Calculated properties

r²SCAN on r²SCAN+rVV10 geometries gives a substrate-free TiO$_2$ film (tetragonal rutile, P42/mnm) with (110) orientation and 6 layers of cations (bare 2×1 supercell of 38 Å² with 2 Gd substituting for Ti and 1 O vacancy, dopants in cation layer 2 from the surface) (remark: the same calculation in r2SCAN+rVV10 missed its lab check) a segregation energy (mid-film reference, negative values favorable) of -0.251 eV per Gd.